Li1 Na1 Te1 [P4/nmm] was studied in PET-OMAD-S (machine-learned potential), where its formation energy per atom equals -0.99 eV per atom.
Within PET-OMat-S (machine-learned potential), Re2Co4TlGa [R-3m] (remark: not the ground state) is found to have a formation energy per atom of 0.35 eV per atom.
Within PBEsol+D3, a freestanding sheet of In1 Sb3 Se6 (remark: doubtful: it includes the strain energy of another functional's geometry) is found to have a formation energy per atom of -0.29 eV per atom.
α-tungstic oxide [P4/nmm] was studied in DFT-PBEsol, where its formation energy per atom equals -2.21 eV per atom. When WO3 (monoclinic, P21/c) is measured, the formation enthalpy is -842.7 kJ/mol (298 K).
ordered Ta0.5Nb0.5V2 [F-43m] was studied in DFT-r2SCAN (remark: doubtful: it includes the strain energy of another functional's geometry), where its formation energy per atom equals -0.08 eV per atom.
Within DFT-r2SCAN, C2 Si1 Zr1 [R3m] is found to have a formation energy per atom of -0.11 eV per atom.
hafnium germanate [P-421m] was studied in DFT-PBE, where its formation energy per atom equals -2.50 eV per atom.
Cu1 O4 Si1 V1 [Cmcm] was studied in PBE+U, where its formation energy per atom equals -2.33 eV per atom.
La1 Li2 Nd1 O4 [I-4m2] was studied in MACE-MPA-0 (machine-learned potential), where its formation energy per atom equals -2.85 eV per atom.
NiCu4Al2 [R3m] was studied in DFT-PBE, where its formation energy per atom equals -0.09 eV per atom.
Within DFT (LDA), Pb2SSe [R-3m] (remark: doubtful: it includes the strain energy of another functional's geometry) is found to have a formation energy per atom of -0.56 eV per atom.
Within WC, LiNbO3-type magnesium metasilicate (remark: doubtful: it includes the strain energy of another functional's geometry) is found to have a formation energy per atom of -2.69 eV per atom. Experimentally, MgSiO3 (phase not stated) has a formation enthalpy of -370.2 kcal/mol (298 K).
Within PET-OMAD-S (machine-learned potential), Ag1 Cu1 Zr4 [C2/m] is found to have a formation energy per atom of -0.11 eV per atom.
Al2 Co1 Ni1 [P4/mmm] was studied in BLYP (remark: doubtful: it includes the strain energy of another functional's geometry), where its formation energy per atom equals -0.60 eV per atom.
Ge1 N4 Si2 [P21/m] was studied in AM05 (remark: doubtful: it includes the strain energy of another functional's geometry), where its formation energy per atom equals -0.90 eV per atom.
manganese monosilicide [Pm-3m] was studied in SevenNet-l3i5 (machine-learned potential), where its formation energy per atom equals -0.42 eV per atom. Measurements on MnSi (P213) find a formation enthalpy of -60.2 kJ/mol.
TaNbCN [Pmm2] was studied in DFT-r2SCAN, where its formation energy per atom equals -0.83 eV per atom.
Ag1 Sn3 [Pm-3m] was studied in DFT-PBE, where its formation energy per atom equals 0.09 eV per atom.
Within DFT-PBEsol, AuNiIn [P63/mmc] is found to have a formation energy per atom of -0.11 eV per atom.
Within LAK, TiTaO4 [P-4m2] (remark: doubtful: it includes the strain energy of another functional's geometry) is found to have a formation energy per atom of -3.09 eV per atom.
Within MACE-MPA-0 (machine-learned potential), TaW3 [Fm-3m] is found to have a formation energy per atom of -0.08 eV per atom.
Within PET-OMat-S (machine-learned potential), Li2Cd2NAs [R3m] is found to have a formation energy per atom of -0.15 eV per atom.
Ba2 Br2 O1 [Cmmm] was studied in RPBE, where its formation energy per atom equals -2.43 eV per atom.
Ca3P2As4Cl4 [P3m1] was studied in DFT (LDA) (remark: doubtful: it includes the strain energy of another functional's geometry), where its formation energy per atom equals -0.83 eV per atom.